First-principles data

crystal; space group; case; theory; remark; result
AlGaSSe2; #8; Cm site ordering, fraction of unlike pairs = 57%; WC; -; orientationally averaged effective hole mass (harmonic average) 1.177 m₀
C3H5N9; #2; (001) plane strained biaxially by +1.5%; rVV10; doubtful; orientationally averaged effective hole mass (harmonic average) 5.469 m₀
ordered Cs0.75K0.25F; #160; -; AM05; -; orientationally averaged effective hole mass (harmonic average) 1.957 m₀
C10H6Te2; #2; (001) plane strained biaxially by -1.2%; r²SCAN+D4+SOC; -; orientationally averaged effective hole mass (harmonic average) 1.890 m₀
Mg2TlSbN4; #31; -; DFT (PBEsol); -; orientationally averaged effective hole mass (harmonic average) 0.966 m₀
GeBr4 (germanium tetrabromide); #121; at p = 4.5 GPa; HSE06+D3; doubtful; orientationally averaged effective hole mass (harmonic average) 0.752 m₀
ordered Ga0.4Al0.6N; #44; [001], [100] shear strain component = +2.25%; DFT (PBEsol); doubtful; orientationally averaged effective hole mass (harmonic average) 0.603 m₀
MgHgZnSe3; #44; -; GLLB-SC; -; orientationally averaged effective hole mass (harmonic average) 0.319 m₀
Na2CdCl4; #12; -; DFT (PBEsol); doubtful; orientationally averaged effective hole mass (harmonic average) 1.060 m₀
In2Al4As5Sb; P3m1; +1% biaxial strain in the (0001) plane; rSCAN; -; "orientationally averaged effective hole mass (harmonic average) 0.255 m₀; strain energy Es 2.237 meV atom⁻¹; mean in-plane stress σ∥ (positive = tensile) 1.411 GPa"
Ga2Al2BAs5; #1; P1 site ordering, fraction of unlike pairs = 63%; DFT (PBEsol); doubtful: it relaxed to a cell whose proportions differ from the given one's by over 8%; "orientationally averaged effective hole mass (harmonic average) 0.162 m₀; E − E(Cm order, 58% unlike pairs) -0.045 meV atom⁻¹"
AuTlCl4; #12; lattice fixed to that of AuTlBr4; SCAN; doubtful; orientationally averaged effective hole mass (harmonic average) 2.139 m₀
Pb3HgZn3S7; #160; -; r2SCAN meta-GGA; -; orientationally averaged effective hole mass (harmonic average) 0.465 m₀
wurtzite magnesium selenide; #186; -1.5% uniaxial strain parallel to [11-20]; WC; -; "orientationally averaged effective hole mass (harmonic average) 0.554 m₀; strain energy Es 0.744 meV atom⁻¹; uniaxial stress (tension positive) -0.604 GPa"
CdWN2; #194; lattice fixed to that of ZnWN2; DFT-LDA; -; orientationally averaged effective hole mass (harmonic average) 0.804 m₀
GeSn2Zn3O6; #99; at p = 2 GPa; r²SCAN+rVV10; -; orientationally averaged effective hole mass (harmonic average) 0.876 m₀